Calculated properties

* the reactant complex of the gas-phase ligand exchange CoCp2 + AlCl3 → CoCpCl + AlCpCl2, doublet: ωB97X-D3(BJ) Co–C distance (bond broken in the reaction) 2.07 Å, Mayer bond order of the Co–C bond broken in the reaction 2.06, Al–Cl distance (bond broken in the reaction) 2.11 Å, Mayer bond order of the Al–Cl bond broken in the reaction 1.14, separation of the cobalt and chlorine atoms between which the reaction forms a bond 4.98 Å, Mayer bond order of the Co–Cl bond formed in the reaction 0.00
* the transition state of the gas-phase ligand exchange Co(CH2CHCH2)(CO)3 + Zn(C2H5)2 → Co(C2H5)(CO)3 + Zn(CH2CHCH2)(C2H5), singlet path: ωB97X-D3(BJ) length of the Co-C bond being cleaved 2.13 Å, Mayer bond order for the Co-C bond being cleaved 0.69, length of the Zn-C bond being cleaved 2.57 Å, Mayer bond order for the Zn-C bond being cleaved 0.13, distance between the Co and C atoms of the bond being made 2.09 Å, forming-bond Co-C Mayer BO 0.81
* intermediate of the gas-phase ligand exchange CoCp(CO)2 + AlH3 → CoH(CO)2 + AlH2Cp, spin singlet, original and newly formed bonds coexisting: ωB97X-D3(BJ) Co–C distance (bond broken in the reaction) 2.22 Å, Mayer bond order of the Co–C bond broken in the reaction 0.78, Al–H distance (bond broken in the reaction) 1.73 Å, Mayer bond order of the Al–H bond broken in the reaction 0.40, separation of the cobalt and hydrogen atoms between which the reaction forms a bond 1.56 Å, Mayer bond order of the Co–H bond formed in the reaction 0.52
* Co(CH<sub>2</sub>CHCH<sub>2</sub>)(CO)<sub>3</sub> + SiH<sub>2</sub>Cl<sub>2</sub> → CoCl(CO)<sub>3</sub> + SiH<sub>2</sub>ClCH<sub>2</sub>CHCH<sub>2</sub> TS (ligand exchange, gas phase), via the spin-triplet route: ωB97X-D3(BJ) length of the Co-C bond being cleaved 2.16 Å, Mayer bond order for the Co-C bond being cleaved 0.72, length of the Si-Cl bond being cleaved 2.09 Å, Mayer bond order for the Si-Cl bond being cleaved 1.01, distance between the Co and Cl atoms of the bond being made 2.82 Å, forming-bond Co-Cl Mayer BO 0.18
* transition state of the gas-phase reaction CoCp2 + Si(OH)(NH2)3 → Co(OSi(NH2)3)Cp + CpH, quartet path; second reactant: a molecular model of a silanol on nitride; surface modeled: silicon nitride: ωB97X-D3(BJ) (remark: another of the model's groups binds in the highest saddle, which may lie too low) length of the Co-C bond being cleaved 2.50 Å, Mayer bond order for the Co-C bond being cleaved 0.55, length of the H-O bond being cleaved 1.32 Å, Mayer bond order for the H-O bond being cleaved 0.30, distance between the Co and O atoms of the bond being made 2.10 Å, forming-bond Co-O Mayer BO 0.40
* the gas-phase reaction CoCp2 + Si(OH)4 → Co(OSi(OH)3)Cp + CpH, second reactant: a molecular model of a silanol, in a model with no Si-H; surface modeled: silica: ωB97X-D3(BJ) d(Co-C) for the reacting bond of reactant 1 2.08 Å, Co–C Mayer bond order in the first reactant (reacting bond) 2.18, Hirshfeld charge of Co in the first reactant 0.12 e, bond distance d(H–O) (reactant 2, reacting bond) 0.96 Å, MBO(H–O) for the reacting bond in the second reactant 0.94
* gas-phase reaction CoCp2 + SiH(NH2)3 → CoHCp + Si(NH2)3(cyclo[CHCHCHCHCH]), second reactant: a molecular model of a hydride on nitride; surface modeled: silicon nitride: ωB97X-D3(BJ) d(Co-C) for the reacting bond of reactant 1 2.08 Å, Co–C Mayer bond order in the first reactant (reacting bond) 2.18, Hirshfeld charge of Co in the first reactant 0.12 e, bond distance d(Si–H) (reactant 2, reacting bond) 1.49 Å, MBO(Si–H) for the reacting bond in the second reactant 0.95, q<sub>Hirshfeld</sub>(Si) in reactant 2 0.42 e
* product complex of the gas-phase reaction CoCp(CO)2 + SiH(NH2)3 → CoH(CO)2 + Si(NH2)3(cyclo[CHCHCHCHCH]), singlet; second reactant: a molecular model of a hydride on nitride; surface modeled: silicon nitride: ωB97X-V Co–C distance (bond broken in the reaction) 2.08 Å, Mayer bond order of the Co–C bond broken in the reaction 1.18, Si–H distance (bond broken in the reaction) 3.21 Å, Mayer bond order of the Si–H bond broken in the reaction 0.00, separation of the cobalt and hydrogen atoms between which the reaction forms a bond 1.52 Å, Mayer bond order of the Co–H bond formed in the reaction 0.68